Simulation summary

TaI₂Cl₂ in Immm, No. 71
functional: HSE06 with spin-orbit coupling
calculated band gap: 1.9 eV

InBiBa₂S₅ in Pnma, No. 62
functional: HSE06
calculated band gap: 3.0 eV
experiment: InBiBa2S5 (Cmc21): band gap 1.55 eV

SnZn₂SiN₄ in Pmn2₁, No. 31
functional: DD-r²SCANH with spin-orbit coupling
calculated band gap: 3.0 eV

Sb₁₄Te₃ in P-3m1, No. 164
functional: r²SCAN+D4
calculated band gap: 0.0 eV

monoclinic dysprosium oxide
functional: DD-r²SCANH
remark: 4f levels left out
calculated band gap: 6.6 eV
experiment: Dy2O3 (Ia-3): band gap 5.0 eV

Ag2Cu2MgCdSi2Te8 in P1
functional: HSE06
calculated band gap: 1.7 eV

Al₁₂Ga₂ZnMoSb₁₆ in I-42m, No. 121
functional: HSE06
calculated band gap: 0.8 eV

Ta₂TlNaO₇ in Imma, No. 74
functional: DD-RSH-CAM with spin-orbit coupling
calculated band gap: 3.6 eV

InMgAsTe in P3m1, No. 156
functional: HSE06
calculated band gap: 0.9 eV

CuAg₂₄Sr₇F₄₈ in Cmm2, No. 35
functional: r2SCAN
calculated band gap: 0.0 eV

potassium ditungstate in Cmce, No. 64
functional: an optimally tuned hybrid with spin-orbit coupling
calculated band gap: 6.7 eV

LuHf2ZrC2N2 in Pmma
functional: r2SCAN
calculated band gap: 0.0 eV